copper nickel oxide (Cu2NiO3) (No. 59); r2SCAN+U; largest sphere-integrated spin magnetic moment: 1.66 μ_B; ΔE (lowest non-altermagnetic order minus lowest altermagnetic order): -102 meV per magnetic atom
copper(I) tetracyanoborate (CuBC4N4) (No. 215); r2SCAN; shortest C–N bond length: 1.15 Å; shortest B–C bond length: 1.58 Å; shortest Cu–N bond length: 1.93 Å
Ca6Ge2O (No. 14); r2SCAN + SOC; VB spin splitting: 0.00 meV; spin-splitting parameter α of the valence band: 0.00 eV Å; magnitude of the conduction-band spin splitting: 0.00 meV; spin-splitting parameter α of the conduction band: 0.00 eV Å
La-Cu-Zn compound LaCuZn (No. 187); r2SCAN; real part ε1 of the complex permittivity for 633 nm light: -12; Im(ε) at 633 nm: 10
C3H7O8Yb (No. 2); r2SCAN+rVV10; magnetic moment on the ytterbium atom: 0.94 μ_B
niobium nickel selenide (Nb2NiSe6) (No. 12); r2SCAN+rVV10; absorptive part of the interband relative permittivity at 3 eV: 9.6; absorptive part of the interband relative permittivity at 5 eV: 11
HfZr3C2Se2 (P3m1); r2SCAN; shortest Hf–C bond length: 2.30 Å; shortest Zr–C bond length: 2.33 Å; shortest Hf–Se bond length: 2.77 Å; shortest Zr–Se bond length: 2.79 Å
strontium gallate (SrGa2O4) (No. 14); r2SCAN; hole effective mass along a: 39 m₀
tin vanadium selenide (SnVSe2) (No. 187); r2SCAN; avg. Bader charge (Sn): 0.35 e; avg. Bader charge (V): 1.32 e; avg. Bader charge (Se): -0.84 e
rubidium mercury fluoride (RbHgF) (No. 129); r2SCAN+rVV10; ab-plane effective electron mass: 0.14 m₀; c-axis electron effective mass: 8.2 m₀
SrCaBi4 (Pm); r2SCAN+rVV10; shear modulus μ: 19.9 GPa; elastic modulus (E): 50.9 GPa; transverse contraction ratio: 0.28; mass per unit volume: 8.34 g/cm³; B: 36.3 GPa; Ranganathan–Ostoja-Starzewski anisotropy index: 0.77
Sc2Ir4GaSi3 (P-4m2); r2SCAN; shear modulus μ: 44.3 GPa; elastic modulus (E): 124 GPa; transverse contraction ratio: 0.39; mass per unit volume: 10.5 g/cm³; B: 195 GPa; Ranganathan–Ostoja-Starzewski anisotropy index: 0.47
Y6In2O (Fm-3m); r2SCAN; absorptive part of the interband relative permittivity at 0.5 eV: 26; absorptive part of the interband relative permittivity at 0.75 eV: 30; absorptive part of the interband relative permittivity at 1 eV: 26; absorptive part of the interband relative permittivity at 1.25 eV: 24; absorptive part of the interband relative permittivity at 1.5 eV: 28; absorptive part of the interband relative permittivity at 2 eV: 17
cesium dysprosium cadmium selenide (CsDyCdSe3) (No. 63); r2SCAN+rVV10 shifted to the HSE06 gap (remark: 4f levels left out); direct absorption onset at α = 1 μm⁻¹: 3.19 eV; theoretical absorption onset relative to the band gap: 0.08 eV; direct absorption onset at α = 10 μm⁻¹: 3.62 eV; direct optical absorption coefficient α at λ = 589 nm: 0.00 per μm; ideal solar conversion efficiency of a 0.5 micron thick PV cell without phonon-assisted absorption: 2.9 %
Zn2NI (No. 62); r2SCAN; avg. Bader charge (Zn): 1.03 e; avg. Bader charge (N): -1.46 e; avg. Bader charge (I): -0.60 e
NaYMgWO6 (No. 4); r2SCAN; Mg-site Vzz: 0.23 ×10²¹ V/m²; asymmetry parameter of the electric field gradient at Mg: 0.82; Mg quadrupolar coupling magnitude: 1.12 MHz; highest nuclear quadrupole resonance frequency of magnesium: 0.305 MHz; W-site Vzz: 6.75 ×10²¹ V/m²; asymmetry parameter of the electric field gradient at W: 0.65